the sublimation 1/2 Rh2(C8H10F3N2)4(s) → RhC16F6H20N4(g) (C8H10F3N2 has SMILES CC(C)(C)c1cc(C(F)(F)F)[n-]n1), molecular crystal, space group I41/a, 2 formula units per primitive cell, an ordered model of a disordered crystal; PBE0-D4//rev-vdW-DF2 (remark: the same calculation in rev-vdW-DF2 missed its lab check on differences between like compounds); static sublimation energy without vibrational contributions 338.2 kJ/mol; enthalpy of sublimation at 298 K, estimated as the static sublimation energy minus 2RT 333.3 kJ/mol
WF6(s), molecular crystal, space group Pnma, 4 formula units per primitive cell; PBE0-D4//rev-vdW-DF2 (remark: the same calculation in rev-vdW-DF2 missed its lab check on differences between like compounds; the volume may be wrong, to judge by measurements); static sublimation energy without vibrational contributions 41.6 kJ/mol; solid-to-gas enthalpy change at 298 K 36.5 kJ/mol; DFT-D4 dispersion term in the electronic sublimation energy 44.7 kJ/mol
solid Ta(NtBu)(NMe2)3, molecular crystal, space group R-3, 2 formula units per primitive cell, hypothetical packing copied from the Nb analogue, an ordered model of a disordered crystal; r²SCAN-D4//rev-vdW-DF2 (remark: the same calculation in rev-vdW-DF2 missed its lab check on differences between like compounds); static sublimation energy without vibrational contributions 91.5 kJ/mol; solid-to-gas enthalpy change at 298 K 86.8 kJ/mol; DFT-D4 dispersion term in the electronic sublimation energy 57.9 kJ/mol
solid CH3GeNO (SMILES O=C=[N][GeH3]), molecular crystal, space group Pnma, 4 formula units per primitive cell; PBE0-D4//rev-vdW-DF2 (remark: the same calculation in rev-vdW-DF2 missed its lab check on differences between like compounds); static sublimation energy without vibrational contributions 56.7 kJ/mol; solid-to-gas enthalpy change at 298 K 50.4 kJ/mol; DFT-D4 dispersion term in the electronic sublimation energy 44.2 kJ/mol
sublimation Zn4(C5H9O)4(Et)4(s) → Zn4(C5H9O)4(Et)4(g) (C5H9O has SMILES [O-]C1CCCC1), molecular crystal, space group P21, 2 formula units per primitive cell; rev-vdW-DF2 (remark: this method missed its lab check on differences between like compounds; this functional's sublimation energies depend on the pseudopotentials); static sublimation energy without vibrational contributions 187.5 kJ/mol; enthalpy of sublimation at 298 K, estimated as the static sublimation energy minus 2RT 182.5 kJ/mol; ΔE (crystal → unrelaxed gas-phase molecules) 198.2 kJ/mol; negative of the monomer deformation energy in the crystal (−E_def) -10.8 kJ/mol
solid Rh(C5Me5)(cod), molecular crystal, space group P21/c, 4 formula units per primitive cell, hypothetical packing copied from the Co analogue; PBE0-D4//rev-vdW-DF2 (remark: the same calculation in rev-vdW-DF2 missed its lab check on differences between like compounds); static sublimation energy without vibrational contributions 96.9 kJ/mol; solid-to-gas enthalpy change at 298 K 91.8 kJ/mol; DFT-D4 dispersion term in the electronic sublimation energy 111.6 kJ/mol
sublimation 1/2 Ti2(C6H15NSi)2(NMe2)4(s) → TiC10H27N3Si(g) (C6H15NSi has SMILES CC(C)(C)[Si](C)(C)[N-2]), molecular crystal, space group P21/c, 2 formula units per primitive cell; rev-vdW-DF2 (remark: this method missed its lab check on differences between like compounds; this functional's sublimation energies depend on the pseudopotentials); static sublimation energy without vibrational contributions 289.9 kJ/mol; solid-to-gas enthalpy change at 298 K 285.9 kJ/mol
solid W(C5H4tBu)2H2, molecular crystal, space group P-1, 2 formula units per primitive cell, hypothetical packing copied from the Mo analogue; r²SCAN-D4//rev-vdW-DF2 (remark: the same calculation in rev-vdW-DF2 missed its lab check on differences between like compounds); static sublimation energy without vibrational contributions 107.7 kJ/mol; enthalpy of sublimation at 298 K, estimated as the static sublimation energy minus 2RT 102.8 kJ/mol; DFT-D4 dispersion term in the electronic sublimation energy 74.4 kJ/mol